DFT results

At the HSE06 on r²SCAN geometries level, an In atom (bonded to 6 O; 3.75 Å from the defect) at interstitial H (charge -1; as H on metal; nearest metals Ga at 1.7 Å, In at 1.8 Å, Ga at 2.7 Å, In at 3.1 Å and Ga at 3.3 Å) in amorphous In-Ga-O with In:Ga = 1:1 (remark: such values missed their lab check, which had only other elements; a learned potential made the glass; usually not the lowest form at this charge; includes a lasting rearrangement of the glass) shows a C_Q(¹¹⁵In) of -150 MHz. At the DFT-r2SCAN level, an In atom (bonded to 6 O; 3.63 Å from the defect) at an O vacancy (charge 0; the missing O was bonded to 3 In and 1 Ga; nearest metals Ga at 1.6 Å, In at 1.8 Å, In at 2.6 Å, In at 2.7 Å and Ga at 3.2 Å) in amorphous In-Ga-Zn oxide (In:Ga:Zn = 1:4:1) (remark: such values missed their lab check, which had only other elements; a learned potential made the glass) shows a C_Q(¹¹⁵In) of -183 MHz and an asymmetry parameter of the nuclear quadrupole interaction of 0.47. According to DFT-r2SCAN, an In atom (bonded to 5 O; 2.14 Å from the defect) at an O vacancy with one H 3.5 Å away (charge -1; as H on metal; the missing O was bonded to 2 In and 1 Ga; the metals nearest to the vacant site are In at 1.7 Å, In at 1.8 Å, In at 2.1 Å, In at 3.0 Å and In at 3.6 Å) in amorphous 4:1:1 indium-gallium-zinc oxide (remark: such values missed their lab check, which had only other elements; a learned potential made the glass; it may ionize in a larger cell; metals trap two of the electrons, and in HSE06 such forms are almost never as stable as charge +1) has a C_Q(¹¹⁵In) of -201 MHz and an asymmetry parameter of the nuclear quadrupole interaction of 0.76. According to LAK on r²SCAN geometries, an In atom (bonded to 5 O; 3.44 Å from the defect) at an O vacancy (charge +2; the missing O was bonded to 3 In; nearest metals In at 2.5 Å, In at 2.6 Å, In at 2.9 Å, Ga at 3.1 Å and In at 3.2 Å) in amorphous In-Ga oxide (In:Ga = 3:1) (remark: such values missed their lab check, which had only other elements; a learned potential made the glass; includes a lasting rearrangement of the glass) has a C_Q(¹¹⁵In) of -312 MHz. According to DFT-r2SCAN, an In atom (bonded to 6 O; 3.95 Å from the defect) at an O vacancy holding one H (charge +1; as H on metal; the missing O was bonded to 1 In, 1 Ga and 1 Zn; nearest metals Ga at 1.8 Å, In at 2.1 Å, Zn at 2.3 Å, Ga at 3.1 Å and In at 3.7 Å) in amorphous In-Ga-Zn oxide (In:Ga:Zn = 3:2:1) (remark: such values missed their lab check, which had only other elements; a learned potential made the glass) has a C_Q(¹¹⁵In) of -208 MHz and an asymmetry parameter of the nuclear quadrupole interaction of 0.74. At the HSE06 on r²SCAN geometries level, an In atom (bonded to 5 O at 2.04 to 2.25 Å) in amorphous 5:1:6 indium-gallium-zinc oxide (defect-free quenched configuration #5) (remark: such values missed their lab check, which had only other elements; a learned potential made the glass) shows a C_Q(¹¹⁵In) of -135 MHz. At the HSE06 on r²SCAN geometries level, an In atom (bonded to 6 O at 2.16 to 2.28 Å) in amorphous 10:1:1 indium-gallium-zinc oxide (defect-free quenched configuration #7) (remark: such values missed their lab check, which had only other elements; a learned potential made the glass) shows a C_Q(¹¹⁵In) of -138 MHz. At the LAK on r²SCAN geometries level, an In atom (bonded to 5 O; to 6 O without the defect; 2.41 Å from the defect) at an O vacancy holding one H (charge -1; as H on metal; the missing O was bonded to 1 In, 2 Ga and 1 Zn; nearest metals Ga at 1.5 Å, Zn at 1.7 Å, In at 2.4 Å, Ga at 2.5 Å and Ga at 2.9 Å) in amorphous InGaZnO4 (a-InGaZnO4) (remark: such values missed their lab check, which had only other elements; a learned potential made the glass; it may ionize in a larger cell; metals trap two of the electrons, and in HSE06 such forms are almost never as stable as charge +1) shows a C_Q(¹¹⁵In) of 261 MHz. According to DFT-r2SCAN, an In atom (bonded to 7 O; to 6 O without the defect; 3.96 Å from the defect) at an O vacancy (charge 0; the missing O was bonded to 2 In and 2 Ga; nearest metals In at 1.8 Å, Ga at 1.8 Å, In at 2.1 Å, Ga at 2.3 Å and Ga at 3.7 Å) in amorphous In-Ga-O with In:Ga = 2:1 (remark: such values missed their lab check, which had only other elements; a learned potential made the glass) has a C_Q(¹¹⁵In) of -174 MHz and an asymmetry parameter of the nuclear quadrupole interaction of 0.83. According to HSE06 on r²SCAN geometries, an In atom (bonded to 6 O at 2.16 to 2.34 Å) in amorphous 3:1:1 indium-gallium-zinc oxide (defect-free quenched configuration #6) (remark: such values missed their lab check, which had only other elements; a learned potential made the glass; the sign means little, as η is near 1) has a C_Q(¹¹⁵In) of 109 MHz. At the DFT-r2SCAN level, an In atom (bonded to 5 O; 3.72 Å from the defect) at interstitial H (charge -1; as a hydroxyl; nearest metals In at 2.6 Å, In at 2.7 Å, In at 2.7 Å, In at 2.8 Å and In at 2.9 Å) in amorphous In2O3 (a-In2O3) (remark: such values missed their lab check, which had only other elements; a learned potential made the glass; it may ionize in a larger cell; metals trap two of the electrons, and in HSE06 such forms are almost never as stable as charge +1; includes a lasting rearrangement of the glass) shows a C_Q(¹¹⁵In) of -225 MHz and an asymmetry parameter of the nuclear quadrupole interaction of 0.81. According to LAK on r²SCAN geometries, an In atom (bonded to 5 O; 3.67 Å from the defect) at interstitial H (charge -1; as H on metal; nearest metals In at 1.8 Å, Ga at 1.9 Å, Zn at 2.5 Å, Zn at 3.2 Å and In at 3.3 Å) in amorphous 2:1:3 indium-gallium-zinc oxide (remark: such values missed their lab check, which had only other elements; a learned potential made the glass; usually not the lowest form at this charge; includes a lasting rearrangement of the glass) has a C_Q(¹¹⁵In) of -115 MHz. According to DFT-r2SCAN, an In atom (bonded to 5 O; 2.52 Å from the defect) at an O vacancy holding two H (charge +2; as one H on metal and a hydroxyl; the missing O was bonded to 2 In and 1 Zn; nearest metals Zn at 1.8 Å, In at 2.2 Å, In at 2.5 Å, In at 3.4 Å and In at 3.4 Å) in amorphous In-Zn-O with In:Zn = 5:1 (remark: such values missed their lab check, which had only other elements; a learned potential made the glass) has a C_Q(¹¹⁵In) of -262 MHz and an asymmetry parameter of the nuclear quadrupole interaction of 0.34. According to DFT-r2SCAN, an In atom (bonded to 6 O; 3.06 Å from the defect) at interstitial H (charge +1; as a hydroxyl; nearest metals Zn at 2.5 Å, In at 2.6 Å, In at 2.7 Å, In at 3.1 Å and Zn at 3.1 Å) in amorphous In-Zn-O with In:Zn = 2:1 (remark: such values missed their lab check, which had only other elements; a learned potential made the glass; includes a lasting rearrangement of the glass) has a C_Q(¹¹⁵In) of -246 MHz and an asymmetry parameter of the nuclear quadrupole interaction of 0.63. At the DFT-r2SCAN level, an In atom (bonded to 5 O; 3.03 Å from the defect) at an O vacancy holding two H (charge +2; as one H on metal and a hydroxyl; the missing O was bonded to 1 In and 2 Ga; nearest metals Ga at 1.9 Å, In at 2.2 Å, Ga at 2.5 Å, Ga at 2.8 Å and Ga at 3.6 Å) in amorphous In-Ga-O with In:Ga = 1:2 (remark: such values missed their lab check, which had only other elements; a learned potential made the glass) shows a C_Q(¹¹⁵In) of 300 MHz and an asymmetry parameter of the nuclear quadrupole interaction of 0.61. At the LAK on r²SCAN geometries level, an In atom (bonded to 5 O; to 6 O without the defect; 3.51 Å from the defect) at an O vacancy holding one H (charge +1; as H on metal; the missing O was bonded to 3 In; nearest metals In at 1.9 Å, In at 2.1 Å, In at 2.3 Å, In at 3.1 Å and Ga at 3.3 Å) in amorphous 2:1:1 indium-gallium-zinc oxide (remark: such values missed their lab check, which had only other elements; a learned potential made the glass; the sign means little, as η is near 1) shows a C_Q(¹¹⁵In) of 150 MHz.